With r2SCAN+rVV10 on r2SCAN geometries, we obtain for a single interstitial Cu atom in a-GeSe (EF at midgap) (remark: not checked against measurements; a learned potential made the glass; no lower charge was tried) a most stable charge state of -1 e.
With rev-vdW-DF2//r2SCAN+rVV10, we obtain for the reaction HfCp2Me2 → C12H15Hf* + H* (by C-H scission; HfCp2Me2 = bis(cyclopentadienyl)dimethylhafnium) on bare W(110) (1.13 nm² cell) (remark: r2SCAN+rVV10 missed its lab check on barriers; a higher saddle may lie on the way; a lower path may exist; the adsorbed molecule has a nearly broken bond) an activation barrier (from the adsorbed state) of 2.57 eV.
With ωB97M-V/SMD//B3LYP-D4, we obtain for the aqueous reaction CH3C(O)OOH + SiHF(SiH3)2 → CH3COOH + SiHF(SiH3)(OSiH3) (undissociated molecules at 1 mol/L in pure water, no explicit solvent) (remark: checked against only a few measurements) a Gibbs energy of reaction at 25 °C of -530.9 kJ/mol and an electronic energy of reaction of -539.5 kJ/mol.
With r2SCAN+rVV10, we obtain for the reaction O-[C3H9Si]* + AlMe2(OiPr) → O-AlMe(OiPr)* + [C3H9Si]Me (AlMe2(OiPr) = isopropoxodimethylaluminium) at a full inhibitor layer of (dimethylamino)trimethylsilane (bound by SiMe3(NMe2) + H* → SiC3H9* + C2H7N; 2.8 per nm²) on amorphous SiO2 with 4.1 OH per nm² (1.45 nm² cell) (remark: one patch of a glass that a learned potential made; the slab has a lower form) a Bader charge of the reacting O atom at the transition state of -1.70 e, a Bader charge of the reacting Si atom at the transition state of 2.85 e, a Bader charge of the reacting Al atom at the transition state of 2.48 e and a Bader charge of the reacting C atom at the transition state of -0.71 e.